DFT results

1. Al0.67Sc0.33N (wurtzite), Zn content 4.17% and Hf content 4.17% of cation sites, zero stress, single Al28Sc16Hf2Zn2N48 SQS, monodomain state: PBEsol (remark: not checked against measurements) piezoelectric stress constant e33 2.95 C m⁻², piezoelectric stress constant e31 -0.77 C m⁻², piezoelectric stress constant e15 -0.24 C m⁻², effective thin-film piezoelectric coefficient e31,f -3.18 C m⁻²
2. α-Al2O3 (R-3c), In on Al's site, charge +1, spin 1/2, about C1 symmetry, nucleus: O with 3 Al at 1.86 to 2.06 Å and 1 In at 2.37 Å, with the most spin: HSE06 site-projected net spin of p character (PAW sphere) 0.437 electrons